Simulation summary

formula & symmetry & functional & formation energy from the elements [eV/atom] \\
\hline
P4O7S & P1, #1 & r2SCAN+rVV10 & -1.71 \\
Th2Si & I4/mcm, #140 & r2SCAN & -0.55 \\
TiTaOs2 & Fm-3m, #225 & PBE & -0.48 \\
ScRh3H5 & P-42m, #111 & r2SCAN & -0.32 \\